Simulation summary

* cubic CuSe₂ (space group Pa3̄), crystal structure from r2SCAN: DFT (PBEsol) ρλ at constant λ 15.2 ×10⁻¹⁶ Ω m²
* Chevrel phase InMo6Se8 (space group R-3), r2SCAN structure: LAK (ρ₀λ)_a, constant mean free path 44.2 ×10⁻¹⁶ Ω m², ρ₀λ product along c (constant mean free path approximation) 39.9 ×10⁻¹⁶ Ω m², ρλ product (constant mean free path, from the direction-averaged conductivity) 42.7 ×10⁻¹⁶ Ω m²
* antiperovskite CInLa₃, crystal structure from r2SCAN: r²SCAN + spin-orbit coupling ρλ at constant λ 42.0 ×10⁻¹⁶ Ω m²
* ε-CoSi: HSE06 hybrid DFT (remark: not checked against measurements; this method has a lower state, which isn't used) ρλ at constant λ 322 ×10⁻¹⁶ Ω m²
* orthorhombic Ba₂Ge₄Ir₄Mg (space group Cmcm), relaxed using the r2SCAN functional, b the shortest axis and c the longest: r2SCAN meta-GGA (ρ₀λ)_a, constant mean free path 25.4 ×10⁻¹⁶ Ω m², ρλ along the b axis at constant λ 172 ×10⁻¹⁶ Ω m², ρ₀λ product along c (constant mean free path approximation) 23.4 ×10⁻¹⁶ Ω m², ρλ product (constant mean free path, from the direction-averaged conductivity) 34.1 ×10⁻¹⁶ Ω m²
* cubic NaO₄Pt₃ (space group Pm3̄n), crystal structure from r2SCAN: LAK ρλ at constant λ 22.7 ×10⁻¹⁶ Ω m²
* rhombohedral Au₇Rb₄Sn₂ (space group R3̄m), crystal structure from r2SCAN: HSE06 hybrid DFT (ρ₀λ)_a, constant mean free path 61.8 ×10⁻¹⁶ Ω m², ρ₀λ product along c (constant mean free path approximation) 33.3 ×10⁻¹⁶ Ω m², ρλ product (constant mean free path, from the direction-averaged conductivity) 48.1 ×10⁻¹⁶ Ω m²
* rock-salt LaSe, crystal structure from r2SCAN: DFT (PBEsol) (remark: without dispersion, so weakly bound layers or chains may lie too far apart) ρλ at constant λ 12.3 ×10⁻¹⁶ Ω m²
* rhombohedral Ba₂N (space group R3̄m), crystal structure from r2SCAN: LAK (remark: without dispersion, so weakly bound layers or chains may lie too far apart) (ρ₀λ)_a, constant mean free path 29.1 ×10⁻¹⁶ Ω m², ρ₀λ product along c (constant mean free path approximation) 499 ×10⁻¹⁶ Ω m², ρλ product (constant mean free path, from the direction-averaged conductivity) 42.3 ×10⁻¹⁶ Ω m²
* delta-AuSn: DFT (PBEsol) (remark: not checked against measurements) (ρ₀λ)_a, constant mean free path 10.4 ×10⁻¹⁶ Ω m², ρ₀λ product along c (constant mean free path approximation) 12.2 ×10⁻¹⁶ Ω m², direction-averaged ρ₀λ product (constant mean free path approximation) 11.0 ×10⁻¹⁶ Ω m²
* orthorhombic CaPbPd (space group Pnma), relaxed using the r2SCAN functional, b the shortest axis and c the longest: r2SCAN meta-GGA (ρ₀λ)_a, constant mean free path 25.4 ×10⁻¹⁶ Ω m², ρλ along the b axis at constant λ 19.2 ×10⁻¹⁶ Ω m², ρ₀λ product along c (constant mean free path approximation) 17.4 ×10⁻¹⁶ Ω m², ρλ product (constant mean free path, from the direction-averaged conductivity) 20.2 ×10⁻¹⁶ Ω m²
* CaCu5-type SrCu5 (space group P6/mmm): r2SCAN meta-GGA (remark: not checked against measurements) (ρ₀λ)_a, constant mean free path 14.3 ×10⁻¹⁶ Ω m², ρ₀λ product along c (constant mean free path approximation) 7.19 ×10⁻¹⁶ Ω m², direction-averaged ρ₀λ product (constant mean free path approximation) 10.7 ×10⁻¹⁶ Ω m²
* orthorhombic CuSi₄Zr₂ (space group Cmcm), crystal structure from r2SCAN, cell edges c, a, b in order of increasing length: r²SCAN + spin-orbit coupling (ρ₀λ)_a, constant mean free path 17.2 ×10⁻¹⁶ Ω m², ρλ along the b axis at constant λ 51.7 ×10⁻¹⁶ Ω m², ρ₀λ product along c (constant mean free path approximation) 20.7 ×10⁻¹⁶ Ω m², ρλ product (constant mean free path, from the direction-averaged conductivity) 23.8 ×10⁻¹⁶ Ω m²
* Ni3Ti-type Pd₃Zr, crystal structure from r2SCAN: HSE06 hybrid DFT (ρ₀λ)_a, constant mean free path 41.3 ×10⁻¹⁶ Ω m², ρ₀λ product along c (constant mean free path approximation) 24.4 ×10⁻¹⁶ Ω m², ρλ product (constant mean free path, from the direction-averaged conductivity) 33.6 ×10⁻¹⁶ Ω m²
* hexagonal As₂NiZr₂ (space group P6₃/mmc), crystal structure from r2SCAN: LAK (ρ₀λ)_a, constant mean free path 46.0 ×10⁻¹⁶ Ω m², ρ₀λ product along c (constant mean free path approximation) 44.2 ×10⁻¹⁶ Ω m², ρλ product (constant mean free path, from the direction-averaged conductivity) 45.4 ×10⁻¹⁶ Ω m²
* orthorhombic HfPV (space group Pnma), relaxed using the r2SCAN functional, b the shortest axis and c the longest: HSE06 hybrid DFT (ρ₀λ)_a, constant mean free path 24.2 ×10⁻¹⁶ Ω m², ρλ along the b axis at constant λ 31.3 ×10⁻¹⁶ Ω m², ρ₀λ product along c (constant mean free path approximation) 23.5 ×10⁻¹⁶ Ω m², ρλ product (constant mean free path, from the direction-averaged conductivity) 25.9 ×10⁻¹⁶ Ω m²